## sodium iridium sulfide NaIrS2 in No. 164
DFT (PBEsol) results
remark: without LO-TO splitting
highest Γ-point phonon frequency: 343 cm⁻¹

## Rh-Al compound Rh7Al in No. 225
PET-MAD-S 1.6 (machine-learned potential) results
remark: without LO-TO splitting
highest Γ-point phonon frequency: 276 cm⁻¹

## strontium copper oxide SrCu2O2 in No. 141, biaxially strained by +0.5% in the (001) plane
DFT (PBEsol) results
remark: without LO-TO splitting
highest Γ-point phonon frequency: 612 cm⁻¹

## strontium zinc gallium germanide SrZnGaGe2 in No. 119
DFT (PBEsol) results
remark: without LO-TO splitting
highest Γ-point phonon frequency: 218 cm⁻¹

## SnSi3Ge4 in No. 156
CHGNet 0.3.0 (machine-learned potential) results
remark: without LO-TO splitting
highest Γ-point phonon frequency: 297 cm⁻¹

## HfSn2S4Se2 in No. 8, biaxially strained by +1.2% in the (001) plane
r2SCAN+D3(BJ) results
remark: without LO-TO splitting
highest Γ-point phonon frequency: 322 cm⁻¹

## lanthanum nickel oxide LaNiO2 in No. 123, biaxially strained by -2.4% in the (001) plane
LDA+U results
remark: doubtful; without LO-TO splitting
highest Γ-point phonon frequency: 651 cm⁻¹

## molybdenum niobium tungsten carbide MoNbW2C2 in No. 6
DFT (PBEsol) results
remark: without LO-TO splitting
highest Γ-point phonon frequency: 696 cm⁻¹

## HgBiOSe in No. 5
MACE-MPA-0 (machine-learned potential) results
remark: doubtful; without LO-TO splitting
highest Γ-point phonon frequency: 442 cm⁻¹

## CaMgPH in No. 166, biaxially strained by +2% in the (11-20) plane
DFT (r2SCAN) results
remark: without LO-TO splitting
highest Γ-point phonon frequency: 1156 cm⁻¹

## titanium tungsten molybdenum carbide Ti6WMoC4 in No. 160
DFT (PBEsol) results
remark: without LO-TO splitting
highest Γ-point phonon frequency: 761 cm⁻¹

## LiSeS7 in No. 8
HSE06+D3(BJ) results
remark: without LO-TO splitting
highest Γ-point phonon frequency: 728 cm⁻¹

## NbMoSi4 in C2/m
PET-OMAD-S (machine-learned potential) results
remark: without LO-TO splitting
highest Γ-point phonon frequency: 376 cm⁻¹

## CMn2 in No. 164, at the lattice parameters of CV2
DFT (r2SCAN) results
remark: without LO-TO splitting
highest Γ-point phonon frequency: 568 cm⁻¹

## Zn3Se2Te in No. 21
DFT (r2SCAN) results
remark: without LO-TO splitting
highest Γ-point phonon frequency: 216 cm⁻¹

## Cd2Zn2SeTe3 in No. 156
PET-OMat-S (machine-learned potential) results
remark: without LO-TO splitting
highest Γ-point phonon frequency: 203 cm⁻¹